Relaxed structures from a DFT study of Cu on Ga's site at the Ga core of the Frank partial of vacancy type in GaAs (F-43m)

They can include metastable forms and reference structures, such as a clean host or a free molecule. Learned potentials proposed many of the starting structures, and made any amorphous part.

The defect in the dipole's cell (As308CuGa307, charge -2), relaxed in r2SCAN:
616
Lattice="21.3215 -21.2769 -1.8854 20.0624 21.2769 1.9412 0 0 16.0337" pbc="T T T"
Ga 26.286 -11.023 0.029
As 26.287 -8.57 0.033
Ga 28.527 -7.573 0.008
As 33.06 -7.448 0.032
Ga 7.863 -6.637 0.044
As 28.498 -5.169 0.022
Ga 24.023 -4.448 0.042
As 7.914 -4.166 0.032
Ga 30.481 -3.736 0.035
Ga 10.278 -3.612 -0.031
Ga 3.349 -2.953 0.031
As 24.367 -2.06 0.038
Ga 29.265 -1.631 0.042
Cu 26.676 -1.317 0.032
As 3.491 -0.467 0.043
As 37.698 -0.357 0.05
As 19.096 -18.344 0.091
Ga 21.481 -17.577 0.094
As 21.576 -15.115 0.073
Ga 23.934 -14.33 0.06
Ga 16.936 -14.101 0.078
As 23.967 -11.869 0.05
As 16.998 -11.634 0.071
Ga 19.344 -10.942 0.066
Ga 12.427 -10.399 0.078
As 19.385 -8.494 0.063
As 12.445 -7.943 0.09
Ga 21.71 -7.738 0.053
Ga 14.815 -7.386 0.06
Ga 35.264 -6.259 0.052
As 21.736 -5.299 0.053
As 14.851 -4.955 0.062
Ga 17.2 -4.325 0.067
As 35.271 -3.736 0.05
Ga 37.625 -2.855 0.056
As 17.257 -1.907 0.089
Ga 19.581 -1.181 0.068
Ga 12.708 -0.594 0.095
Ga 14.963 2.113 0.217
As 12.605 1.737 0.87
Ga 9.472 7.575 1.787
Ga 25.351 1.936 1.95
As 7.357 6.189 1.939
As 14.094 7.653 1.924
As 9.531 10.031 1.876
As 16.307 11.023 1.95
Ga 11.682 11.343 1.913
Ga 27.456 -14.28 2.035
As 27.472 -11.78 2.039
Ga 29.685 -10.606 2.012
As 29.754 -8.146 2.026
Ga 25.152 -7.745 2.043
Ga 31.876 -6.746 2.028
As 25.153 -5.304 2.037
Ga 20.624 -4.443 2.05
As 31.849 -4.242 2.021
As 4.502 -3.831 2.033
Ga 6.892 -3.162 2.034
Ga 34.024 -2.943 2.043
As 20.736 -2.01 2.047
Ga 23.079 -1.278 1.955
As 7.169 -0.648 2.023
As 34.04 -0.31 2.038
Ga 4.808 0.322 2.021
Ga 31.822 0.982 2.011
As 23.026 1.163 2.035
As 4.964 2.823 2.01
As 32.143 3.47 2.019
Ga 7.372 3.614 2.017
Ga 34.523 4.025 2.024
As 25.301 4.353 2.021
As 18.544 4.519 2.042
Ga 27.64 4.932 2.018
Ga 20.837 5.295 2.022
As 34.643 6.516 2.013
As 27.72 7.369 2.009
As 20.848 7.739 1.992
Ga 30.098 7.867 2.009
Ga 23.162 8.48 1.997
Ga 16.34 8.581 1.963
As 30.121 10.327 2
As 23.186 10.926 1.983
Ga 25.525 11.607 1.989
Ga 18.612 11.864 1.964
As 25.56 14.056 1.978
As 18.634 14.321 1.955
Ga 20.973 15.106 1.966
As 21.041 17.566 1.959
As 22.672 -18.404 2.103
Ga 17.922 -17.494 2.094
As 25.114 -15.143 2.067
As 18.054 -15.013 2.081
Ga 20.415 -14.275 2.078
As 20.476 -11.812 2.068
As 13.542 -11.336 2.071
Ga 22.813 -11.036 2.057
Ga 15.895 -10.714 2.074
As 22.843 -8.582 2.055
As 15.924 -8.263 2.075
As 8.957 -7.563 2.056
Ga 18.273 -7.616 2.066
Ga 11.307 -6.96 2.064
As 18.305 -5.181 2.071
As 11.325 -4.475 2.07
Ga 27.421 -4.384 2.065
Ga 13.736 -4.112 2.067
As 27.694 -1.964 2.144
As 13.711 -1.717 2.075
Ga 16.093 -1.078 2.079
Ga 38.938 0.452 2.051
As 16.265 1.314 2.092
Ga 18.537 2.087 2.058
Ga 13.998 5.259 2.126
As 11.572 4.745 2.534
As 12.749 1.499 3.385
As 10.849 6.882 3.661
Ga 29.51 -1.727 3.892
Ga 12.897 8.279 3.905
As 12.89 10.711 3.922
As 15.144 14.248 3.942
As 17.498 17.598 3.947
As 19.961 20.878 3.949
Ga 26.275 -11.03 4.046
As 26.285 -8.576 4.047
As 12.446 -7.935 4.045
Ga 28.522 -7.579 4.038
As 33.063 -7.457 4.028
Ga 24.025 -4.535 4.047
As 35.273 -3.739 4.042
Ga 3.349 -2.956 4.028
Ga 19.586 -1.172 4.035
As 3.497 -0.472 4.001
Ga 1.155 0.399 3.996
As 30.52 0.471 4.033
Ga 35.336 0.504 4.032
As 26.379 1.161 4.033
Ga 21.886 2.001 4.026
Ga 15.049 2.108 4.027
As 8.552 2.617 4.045
As 35.605 3.041 4.032
Ga 3.742 3.657 3.996
As 28.727 4.104 4.04
As 21.921 4.443 4.033
Ga 31.111 4.468 4.037
Ga 24.228 5.186 4.035
Ga 17.439 5.341 4.044
As 31.202 6.933 4.018
Ga 33.564 7.478 4.02
As 24.27 7.622 4.002
As 17.441 7.776 3.986
Ga 26.608 8.278 3.99
Ga 19.738 8.582 3.997
As 26.638 10.715 3.989
As 19.748 11.033 3.975
Ga 29.013 11.253 4.001
Ga 15.129 11.771 3.952
Ga 22.074 11.798 3.983
As 22.117 14.256 3.973
Ga 24.47 14.972 3.983
Ga 17.46 15.128 3.956
Ga 19.864 18.4 3.958
As 19.097 -18.345 4.102
Ga 21.483 -17.582 4.107
As 21.574 -15.118 4.085
Ga 23.931 -14.337 4.075
Ga 16.933 -14.109 4.083
As 23.96 -11.874 4.064
As 16.996 -11.642 4.075
Ga 19.342 -10.947 4.073
Ga 12.431 -10.391 4.06
As 19.38 -8.499 4.07
Ga 21.704 -7.747 4.059
Ga 14.812 -7.368 4.084
Ga 7.855 -6.633 4.06
Ga 35.266 -6.264 4.054
As 21.717 -5.305 4.059
As 28.536 -5.193 4.061
As 14.841 -4.931 4.093
Ga 17.196 -4.323 4.074
As 7.898 -4.159 4.063
Ga 30.584 -3.846 4.081
Ga 37.626 -2.854 4.06
As 24.074 -2.104 4.05
As 17.261 -1.904 4.06
Ga 26.33 -1.221 4.066
Ga 12.71 -0.786 4.133
As 37.697 -0.356 4.053
Ga 8.245 0.115 4.148
As 19.576 1.26 4.086
As 15.175 4.502 4.086
Ga 10.268 -3.638 4.176
Ga 11.03 3.092 4.248
As 10.352 -1.218 4.815
Ga 28.599 1.802 4.792
Ga 9.557 7.334 5.785
As 9.596 9.88 5.828
As 7.345 6.15 5.9
As 13.996 7.52 5.937
Ga 11.682 11.323 5.919
Ga 27.491 -14.307 6.048
As 27.488 -11.804 6.037
Ga 29.72 -10.671 5.961
As 29.783 -8.202 6.009
Ga 31.902 -6.79 6.044
Ga 27.421 -4.373 6.049
As 4.466 -3.845 6.042
Ga 4.661 0.342 6.031
Ga 31.907 0.845 6.033
As 22.942 1.166 6.048
Ga 25.225 1.908 6.035
As 4.947 2.824 5.999
As 32.139 3.397 6.03
Ga 7.373 3.605 6.017
Ga 34.508 4.011 6.035
As 25.335 4.342 6.031
Ga 27.667 5.05 6.022
Ga 20.817 5.284 6.037
As 34.639 6.504 6.027
As 27.705 7.453 6.012
As 20.858 7.731 5.998
Ga 30.1 7.879 6.016
Ga 16.252 8.512 5.98
Ga 23.169 8.482 6.002
As 30.127 10.336 6.008
As 23.185 10.926 5.99
As 16.282 10.976 5.961
Ga 25.529 11.589 5.998
Ga 18.591 11.841 5.975
As 25.558 14.043 5.991
As 18.625 14.305 5.963
Ga 20.965 15.098 5.972
As 21.04 17.561 5.962
As 22.683 -18.404 6.115
Ga 17.92 -17.493 6.103
As 25.132 -15.146 6.076
As 18.051 -15.012 6.091
Ga 20.41 -14.275 6.087
As 20.473 -11.812 6.078
As 13.53 -11.318 6.078
Ga 22.809 -11.036 6.067
Ga 15.891 -10.73 6.079
As 22.841 -8.581 6.064
As 15.921 -8.285 6.077
Ga 25.152 -7.753 6.052
As 8.97 -7.57 6.061
Ga 18.267 -7.626 6.075
Ga 11.355 -7.089 6.077
As 25.157 -5.308 6.055
As 18.292 -5.193 6.077
As 11.41 -4.66 6.084
Ga 20.609 -4.459 6.063
As 31.911 -4.291 6.065
Ga 13.747 -4.009 6.1
Ga 6.833 -3.163 6.065
Ga 34.073 -2.966 6.059
As 20.648 -2.025 6.069
As 27.733 -1.946 6.056
As 13.86 -1.565 6.139
Ga 22.96 -1.264 6.051
Ga 16.213 -1.035 6.08
As 6.921 -0.633 6.084
As 34.116 -0.349 6.051
Ga 38.947 0.45 6.059
As 16.064 1.368 6.133
Ga 18.402 2.102 6.074
As 18.513 4.531 6.068
Ga 13.901 5.071 6.072
As 12.111 3.426 6.382
As 10.385 -1.182 7.342
Ga 28.602 1.813 7.269
As 10.704 6.859 7.84
Ga 12.831 8.2 7.932
As 12.873 10.66 7.928
As 15.14 14.24 7.947
Ga 26.288 -11.034 8.045
As 26.294 -8.581 8.05
Ga 28.546 -7.612 8.024
As 33.081 -7.477 8.049
As 28.525 -5.21 8.038
As 7.914 -4.166 8.049
Ga 10.278 -3.612 7.985
Ga 3.348 -2.953 8.048
Ga 26.359 -1.254 8.042
Ga 8.334 0.211 7.963
Ga 1.152 0.4 8.036
As 30.52 0.482 8.041
As 26.388 1.137 8.032
As 8.583 2.824 8.044
As 35.604 3.037 8.04
Ga 3.762 3.655 8.005
As 28.725 4.113 8.011
As 21.923 4.448 8.04
Ga 31.113 4.465 8.02
Ga 24.227 5.192 8.017
As 31.201 6.93 8.019
Ga 33.559 7.49 8.025
As 24.266 7.625 8.013
As 17.448 7.775 7.982
Ga 26.607 8.271 8.032
Ga 19.744 8.578 7.992
As 26.635 10.708 8.012
As 19.747 11.028 7.981
Ga 29.007 11.248 8.01
Ga 15.109 11.754 7.955
Ga 22.07 11.794 7.991
As 22.107 14.25 7.981
Ga 24.456 14.962 7.988
Ga 17.458 15.126 7.962
As 17.502 17.598 7.953
Ga 19.872 18.403 7.964
As 19.987 20.881 7.956
As 19.095 -18.344 8.109
Ga 21.481 -17.578 8.111
As 21.576 -15.116 8.09
Ga 23.934 -14.333 8.077
Ga 16.934 -14.104 8.095
As 23.967 -11.872 8.067
As 16.995 -11.638 8.088
Ga 19.341 -10.947 8.082
Ga 12.424 -10.403 8.095
As 19.378 -8.498 8.08
As 12.443 -7.947 8.106
Ga 21.702 -7.75 8.07
Ga 14.812 -7.389 8.076
Ga 7.863 -6.636 8.06
Ga 35.276 -6.269 8.069
As 21.71 -5.308 8.07
As 14.847 -4.957 8.078
Ga 24.015 -4.538 8.058
Ga 17.195 -4.328 8.084
Ga 30.563 -3.863 8.051
As 35.293 -3.744 8.067
Ga 37.64 -2.856 8.073
As 24.083 -2.107 8.055
As 17.239 -1.909 8.106
Ga 29.496 -1.71 8.065
Ga 19.554 -1.175 8.085
Ga 12.711 -0.594 8.113
As 3.491 -0.468 8.059
As 37.703 -0.358 8.067
Ga 35.344 0.502 8.064
As 19.57 1.257 8.054
Ga 21.873 2.01 8.056
As 15.115 4.518 8.117
Ga 17.394 5.343 8.079
Ga 14.963 2.113 8.234
Ga 10.734 4.354 8.156
As 12.605 1.736 8.89
Ga 9.475 7.561 9.804
As 14.091 7.655 9.941
As 9.537 10.014 9.893
Ga 11.691 11.321 9.929
Ga 29.69 -10.626 10.028
As 29.77 -8.173 10.042
Ga 27.422 -4.38 10.039
As 31.912 -4.297 10.037
As 4.502 -3.831 10.05
As 27.716 -1.95 10.039
As 7.17 -0.648 10.04
Ga 4.808 0.321 10.038
As 4.964 2.821 10.027
As 32.14 3.46 10.043
Ga 7.373 3.61 10.034
Ga 34.521 4.02 10.043
As 25.297 4.36 10.038
Ga 27.643 4.921 10.038
Ga 20.833 5.296 10.047
As 7.356 6.183 9.956
As 34.641 6.512 10.031
As 27.718 7.36 10.021
As 20.846 7.739 10.011
Ga 30.096 7.86 10.025
Ga 23.16 8.481 10.015
Ga 16.338 8.58 9.98
As 30.119 10.321 10.016
As 23.184 10.927 9.999
As 16.305 11.023 9.967
Ga 25.524 11.608 10.004
Ga 18.61 11.864 9.981
As 25.56 14.057 9.994
As 18.633 14.321 9.972
Ga 20.971 15.106 9.983
As 21.039 17.567 9.976
As 22.672 -18.405 10.12
Ga 17.921 -17.494 10.112
As 25.113 -15.145 10.084
As 18.054 -15.013 10.098
Ga 20.415 -14.275 10.095
Ga 27.456 -14.285 10.052
As 20.476 -11.813 10.085
As 27.473 -11.788 10.057
As 13.542 -11.335 10.088
Ga 22.813 -11.038 10.074
Ga 15.894 -10.715 10.091
As 22.842 -8.583 10.071
As 15.921 -8.264 10.092
Ga 25.155 -7.757 10.056
As 8.957 -7.562 10.072
Ga 18.269 -7.62 10.085
Ga 11.307 -6.959 10.081
Ga 31.904 -6.793 10.051
As 25.158 -5.312 10.058
As 18.296 -5.184 10.089
As 11.324 -4.475 10.087
Ga 20.614 -4.452 10.08
Ga 13.736 -4.113 10.085
Ga 6.892 -3.162 10.051
Ga 34.058 -2.949 10.061
As 20.678 -2.016 10.078
As 13.712 -1.718 10.095
Ga 22.985 -1.252 10.068
Ga 16.094 -1.078 10.106
As 34.054 -0.318 10.059
Ga 38.938 0.451 10.071
Ga 31.842 0.968 10.063
As 22.991 1.178 10.062
As 16.263 1.315 10.112
Ga 25.306 1.949 10.053
Ga 18.534 2.087 10.084
As 18.542 4.52 10.062
Ga 13.999 5.26 10.143
As 11.574 4.742 10.55
As 12.75 1.499 11.405
As 10.85 6.877 11.682
Ga 12.896 8.277 11.927
As 12.889 10.708 11.948
Ga 28.523 -7.579 12.034
As 28.535 -5.192 12.031
Ga 30.585 -3.847 12.016
Ga 3.35 -2.956 12.046
As 3.497 -0.472 12.018
Ga 1.155 0.398 12.014
Ga 15.049 2.11 12.048
Ga 3.742 3.655 12.013
As 31.203 6.935 12.035
Ga 33.565 7.479 12.038
As 24.269 7.622 12.017
As 17.44 7.777 12.004
Ga 26.608 8.279 12.003
Ga 19.737 8.583 12.016
As 26.638 10.715 12.002
As 19.747 11.033 11.992
Ga 29.013 11.253 12.017
Ga 15.129 11.768 11.971
Ga 22.073 11.799 12
As 15.146 14.246 11.965
As 22.116 14.257 11.99
Ga 24.47 14.972 12
Ga 17.461 15.127 11.976
As 17.5 17.597 11.97
Ga 19.865 18.4 11.977
As 19.961 20.878 11.967
As 19.097 -18.345 12.12
Ga 21.483 -17.582 12.124
As 21.574 -15.118 12.102
Ga 23.931 -14.336 12.092
Ga 16.934 -14.106 12.1
As 23.96 -11.874 12.08
As 16.998 -11.64 12.093
Ga 26.275 -11.03 12.061
Ga 19.344 -10.946 12.09
Ga 12.433 -10.387 12.077
As 26.286 -8.575 12.063
As 19.381 -8.497 12.087
As 12.448 -7.932 12.062
Ga 21.705 -7.746 12.078
As 33.062 -7.458 12.074
Ga 14.814 -7.366 12.103
Ga 7.856 -6.633 12.076
Ga 35.266 -6.264 12.078
As 21.719 -5.305 12.08
As 14.842 -4.93 12.112
Ga 24.026 -4.534 12.068
Ga 17.196 -4.322 12.097
As 7.899 -4.159 12.08
As 35.272 -3.739 12.075
Ga 37.626 -2.854 12.083
As 24.078 -2.103 12.072
As 17.262 -1.904 12.091
Ga 19.587 -1.172 12.095
Ga 26.333 -1.217 12.052
As 37.696 -0.356 12.073
As 30.514 0.479 12.071
Ga 35.335 0.504 12.06
As 26.387 1.162 12.07
As 19.574 1.261 12.112
Ga 21.883 2.002 12.083
As 8.553 2.616 12.063
As 35.604 3.041 12.051
As 28.726 4.112 12.061
As 21.921 4.444 12.056
As 15.174 4.504 12.104
Ga 31.11 4.471 12.058
Ga 24.229 5.186 12.068
Ga 17.438 5.342 12.065
Ga 10.268 -3.638 12.193
Ga 29.518 -1.724 12.181
Ga 12.711 -0.787 12.153
Ga 8.246 0.115 12.165
Ga 11.03 3.092 12.267
As 10.352 -1.219 12.833
Ga 28.604 1.822 12.85
Ga 9.557 7.335 13.806
As 7.345 6.151 13.919
As 9.595 9.881 13.854
Ga 11.681 11.322 13.949
Ga 29.714 -10.649 13.979
As 29.766 -8.174 14.026
Ga 27.42 -4.375 14.024
As 27.717 -1.96 13.952
Ga 4.661 0.342 14.048
As 4.947 2.825 14.017
Ga 7.373 3.605 14.035
As 25.341 4.33 14.048
Ga 27.661 5.067 14.038
As 34.642 6.509 14.044
As 13.995 7.521 13.958
As 27.706 7.467 14.026
As 20.859 7.731 14.015
Ga 30.101 7.885 14.033
Ga 16.252 8.513 13.999
Ga 23.171 8.481 14.02
As 30.129 10.341 14.024
As 23.186 10.925 14.006
As 16.282 10.976 13.981
Ga 25.53 11.588 14.014
Ga 18.591 11.842 13.993
As 25.559 14.043 14.007
As 18.625 14.305 13.982
Ga 20.965 15.097 13.99
As 21.04 17.561 13.981
As 22.684 -18.403 14.132
Ga 17.919 -17.492 14.12
As 25.132 -15.144 14.093
As 18.052 -15.011 14.108
Ga 20.411 -14.273 14.104
Ga 27.49 -14.301 14.066
As 20.474 -11.811 14.095
As 27.487 -11.796 14.055
As 13.537 -11.308 14.095
Ga 22.809 -11.033 14.084
Ga 15.897 -10.723 14.097
As 22.842 -8.579 14.081
As 15.927 -8.279 14.094
Ga 25.15 -7.739 14.066
As 8.971 -7.569 14.078
Ga 18.273 -7.62 14.094
Ga 11.357 -7.087 14.094
Ga 31.874 -6.744 14.068
As 25.153 -5.299 14.076
As 18.302 -5.187 14.095
As 11.411 -4.659 14.101
Ga 20.62 -4.45 14.093
As 31.848 -4.237 14.083
Ga 13.748 -4.009 14.118
As 4.467 -3.846 14.059
Ga 6.834 -3.163 14.082
Ga 34.038 -2.959 14.077
As 20.708 -2.019 14.1
Ga 16.213 -1.035 14.107
As 6.921 -0.633 14.101
As 34.1 -0.34 14.071
Ga 38.946 0.45 14.078
Ga 31.887 0.862 14.078
As 22.968 1.149 14.074
Ga 25.26 1.885 14.119
Ga 18.404 2.102 14.101
As 32.139 3.409 14.052
Ga 34.507 4.017 14.053
As 18.515 4.531 14.088
Ga 13.902 5.073 14.092
Ga 20.82 5.284 14.062
As 13.86 -1.565 14.16
Ga 23.058 -1.291 14.164
As 16.066 1.369 14.152
As 12.108 3.431 14.402
Ga 28.547 1.865 15.331
As 10.383 -1.182 15.36
As 10.703 6.864 15.861
Ga 8.333 0.212 15.98
As 26.414 1.014 16.042
Ga 3.762 3.658 16.022
As 28.736 4.16 16.028
Ga 31.12 4.489 16.037
Ga 24.238 5.189 16.032
As 31.21 6.95 16.036
Ga 33.567 7.502 16.041
As 24.268 7.624 16.03
As 17.45 7.776 15.999
Ga 12.831 8.203 15.954
Ga 19.745 8.58 16.009
As 12.873 10.663 15.955
As 26.636 10.71 16.029
As 19.749 11.029 15.998
Ga 29.008 11.251 16.027
Ga 15.109 11.757 15.975
Ga 22.072 11.793 16.008
As 15.138 14.242 15.971
As 22.108 14.249 15.998
Ga 24.457 14.961 16.005
Ga 17.457 15.126 15.982
As 17.499 17.598 15.975
Ga 19.87 18.403 15.983
As 19.986 20.881 15.974
Ga 1.153 0.4 16.052
As 30.469 0.5 16.054
Ga 35.337 0.503 16.08
As 19.584 1.254 16.071
Ga 21.894 1.999 16.074
As 8.583 2.825 16.062
As 35.605 3.039 16.056
As 21.932 4.442 16.057
As 15.116 4.517 16.135
Ga 17.395 5.344 16.096
Ga 26.608 8.274 16.05
Ga 10.732 4.36 16.176
